First-principles data

| Formula | Symmetry | Case | Functional | Result |
|---|---|---|---|---|
| ordered Ge0.25Si0.75 | P-4m2, #115 | Mo incorporated on the Ge sublattice (MoGe), atomically ordered alloy | DD-RSH-CAM | nearest-neighbour distance d_NN of Mo (neighbour: Si), charge 0 2.43 Å; Δr(Mo) from the lattice site, q = 0 0.06 Å |
| diamond cubic Si | Fd-3m | Mo on Si's site | HSE06 | nearest-neighbour distance d_NN of Mo (neighbour: Si), charge 0 2.42 Å; Δr(Mo) from the lattice site, q = 0 0.16 Å; nearest-neighbour distance d_NN of Mo (neighbour: Si), charge -1 2.37 Å; Δr(Mo) from the lattice site, q = -1 0.11 Å |